First-principles data

tetragonal Am<sub>4</sub>S<sub>7</sub> (space group P-42m) / r²SCAN / states at Fermi level with spin-orbit coupling 1.02 per eV per atom